Simulation summary

Calculations on AlBrI2 on aluminum-terminated D0₂₃-structured ZrAl3(110) with detailed balance with unit sticking on RPBE//rev-vdW-DF2 (remark: the same calculation in rev-vdW-DF2 missed its lab check on binding energies; some starts fell apart, so it may be short-lived) yield a base-10 logarithm of the desorption rate constant in s⁻¹ at 200 °C of 1.6, a base-10 logarithm of the desorption rate constant in s⁻¹ at 300 °C of 4.3 and a base-10 logarithm of the desorption rate constant in s⁻¹ at 400 °C of 6.2.